cubic CuRu3 [Pm-3m, #221] was studied in BLYP (remark: doubtful: it includes the strain energy of another functional's geometry), where its formation energy equals 0.4 eV per atom.
Within DFT (PBEsol), neutral interstitial magnesium in cubic HfMg4N4 [P-43m, #215] (supercell of 36 atoms) is found to have a calculated widest gap near the Fermi level of 1.612 eV and a calculated gap between filled and empty levels of 0.498 eV.
Scandium at the hafnium position in trigonal C3HfTi2 [P-3m1, #164] (substituted fraction x = 1/4) was studied in r2SCAN meta-GGA, where its density of states within about 0.4 eV of the Fermi level equals 0.154 states/eV per atom.
B2 RuSi was studied in PW91, where its density of states within about 0.4 eV of the Fermi level equals 0.156 states/eV per atom.
Sb4SeTe5 [P-1] was studied in rev-vdW-DF2, where its calculated gap between filled and empty levels equals 0.032 eV.
A neutral chromium vacancy defect (next to 1 C) in monoclinic CCr2NNb2 [P21/m, #11] (supercell of 24 atoms) was studied in DFT (PBEsol), where its density of states within about 0.4 eV of the Fermi level equals 0.510 states/eV per atom.
A neutral S-on-Se antisite (next to 2 Sn and 1 Ta) in TaSnS2Se2 [Pm] (24-atom cell) was studied in PBE+D3(BJ), where its mean outward shift of the defect site's first shell of neighbours equals -0.023 Å and its largest shift of a host atom equals 0.077 Å.
tetragonal CHf2N [P4/mmm, #123] was studied in DFT-LDA, where its density of states within about 0.4 eV of the Fermi level equals 0.220 states/eV per atom, its shear modulus (Hill average) equals 211.2 GPa, its Young's modulus (Hill average) equals 509.6 GPa, its energy of mixing from HfC and HfN in the Fm-3m structure equals -59.19 meV/atom, its Poisson's ratio (Hill average) equals 0.206 and its longitudinal speed of sound in a polycrystal equals 6.441 km/s.